Q: What does RPBE on rescaled rev-vdW-DF2 geometries give for a single Si-for-Al substitution 2.2 Å under the mixed Al–Ir termination of IrAl(110) (remark: the same calculation in rev-vdW-DF2 missed its lab check on pure metals)?
A: The Si_Al defect formation energy with chemical potentials from solid Si and solid Al is 0.60 eV and the segregation energy E_seg with respect to the same type of site at a depth of 4.4 Å (negative if this site is favoured) is -0.33 eV.

Task: estimate the transition-state theory on ωB97M-V//r²SCAN+rVV10 result for the reaction [C2H5O]* + MoOCl4 → Cl* + [C2H5O]MoOCl3 at a full inhibitor layer of ethanol (bound by EtOH + OH* → C2H5O* + H2O; 3.4 per nm²), less one molecule per cell, on amorphous SiO2 with 4.1 OH per nm² (1.45 nm² cell, gas at 10 Pa) (remark: not checked against measurements; one patch of a glass that a learned potential made; the slab has a lower form; with estimated vibrations).
Answer: log k (base 10, k in s⁻¹) for the surface reaction from the adsorbed state at 400 °C 2.4

Q: What does r²SCAN-D4//ωB97X-D3(BJ) give for the gas-phase dissociation InMe(iBu) → In(iBu) + CH3 (remark: not checked against measurements)?
A: The energy required to break the bond at T = 0 K is 1.12 eV.

Q: What does r²SCAN + T-matrix and Boltzmann transport give for a W-for-C substitution in 4H-silicon carbide (P6_3mc, #186) (4H polytype, C(h) site, neutral, W relaxed off-site into an interstitial-vacancy-like configuration, directionally averaged) (remark: this method missed its lab check)?
A: The threshold defect concentration (10% decrease in lattice thermal conductivity κ_lat, 300 K) is 7e+17 per cm³ and the threshold defect concentration (50% decrease in lattice thermal conductivity κ_lat, 300 K) is 1.7e+19 per cm³.

Task: estimate the B3LYP-D4/C-PCM with 12 explicit outer waters result for aqueous-phase [Ga(CH4N2O)(H2O)5]3+ (octahedral, singlet, ligand bound by 1 carbonyl O; ligand, in any protonation state: urea).
Answer: mean bond length from Ga to the ligand's carbonyl O 1.974 Å, Ga–water bond distance (avg.) 2.006 angstrom, number of solute–outer water hydrogen bonds with the solute as donor 10 and number of H-bonds accepted by the solute from the outer waters 2

Q: What does rev-vdW-DF2//r²SCAN+rVV10 give for SiI4 adsorbed on amorphous HfO2 with 6.7 OH per nm² (coverage 0.84 per nm², intact) (remark: not checked against measurements; one small patch, and a learned potential made the glass; at best metastable, as a reacted form is lower in r2SCAN+rVV10)?
A: The ΔE_ads (negative means binding) is -1.18 eV.

Q: What does r²SCAN+rVV10 give for the reaction CuI2* → Cu vacancy + CuI2(g) at a top Cu atom (originally bonded to 4 Cl) on CuCl2(001) facet (cell area 1.67 nm²) (remark: not checked against measurements; a lower magnetic state may exist)?
A: The energy to desorb the etch product is 3.05 eV.

Task: estimate the ωB97M-V/C-PCM//B3LYP-D4 result for the aqueous cleavage of the Si-N bond of Si(NHSiH3)2(OH)-NHSiH3 (a cluster model of silicon nitride) by two HF (3 further explicit waters, etchant at 1 mol/L, its parts already together, an alternative to the lowest path found, associative path) (remark: this method missed its lab check; the vibrations don't confirm a saddle; ωB97M-V's Si-N barriers are far below those from measured etch rates).
Answer: Gibbs free energy barrier at 25 °C (largest rise from the reactants or any preceding minimum) 48.1 kJ/mol

Q: What does ωB97X-D3(BJ) give for gaseous GeMe(NH2)⁺ (doublet, cation of: amido(methyl)germanium)?
A: The interatomic distance d(Ge-C) is 1.959 angstrom, the interatomic distance d(Ge-N) is 1.751 angstrom and the ∠C–Ge–N is 117 degrees.

Task: estimate the r²SCAN result for an O atom (bonded to 3 In; 2.72 Å from the defect) at an O vacancy (charge 0; the missing O was bonded to 3 In and 1 Zn; nearest metals In at 1.7 Å, Zn at 1.8 Å, In at 2.2 Å, In at 3.0 Å and In at 3.3 Å) in amorphous InZnO_x (In/Zn = 2/1) (remark: such values missed their lab check; a learned potential made the glass; it may ionize in a larger cell).
Answer: NQCC C_Q for ¹⁷O 3.32 MHz and quadrupolar asymmetry 0.39

Task: estimate the r²SCAN+rVV10//rev-vdW-DF2 result for the MoBr(a) → Mo(a) + Br(a) dissociation step on the Si-terminated Mo3Si(110) facet (remark: this method puts whole depositions too far uphill).
Answer: reaction energy with each species adsorbed separately 0.94 eV

Q: What does r²SCAN give for the Ti_Al + O_i defect complex in aluminum (Al) (Fm-3m, #225) (108-atom host supercell)?
A: The Ti–O separation in the most stable configuration found is 4.33 angstrom.